Calculated properties

triclinic PN2Br5 (space group No. 1); rVV10 (remark: without LO-TO splitting); top optical phonon: 2284 cm⁻¹
tetragonal AlGa2InSb4 (space group No. 111); DFT (PBEsol); lowest optical phonon at the zone centre (negative if imaginary): 41.78 cm⁻¹; mean lattice thermal conductivity at 300 K: 14.87 W/(m K); lattice thermal conductivity across the c axis at 300 K: 14.92 W/(m K); lattice thermal conductivity along the c axis at 300 K: 14.77 W/(m K); mean lattice thermal conductivity at 300 K with a single isotope of each element: 15.01 W/(m K)
Au6InSn (space group P-6m2); DFT (PBEsol); volume: 18 Å³ per atom
monoclinic InGa2NAs2 (space group No. 8); PET-OMat-S (machine-learned potential); highest zone-centre vibration of the computed cell: 526.8 cm⁻¹
monoclinic In2ScGaN4 (space group No. 8); DFT-LDA; volume: 11 Å³ per atom
monoclinic ordered Zn0.5Cd0.5P2 (space group No. 7); SevenNet-0 (machine-learned potential); transverse speed of sound in a polycrystal: 1.929 km/s; elastic Debye temperature: 230.9 K
CsAgMgTe2 (space group I-4m2); BLYP; mean electron mass: 0.18 electron masses
rutile germanium dioxide (space group No. 136); GAM; calculated band gap: 1.9 eV [measured: band gap = 4.68 eV (rutile)]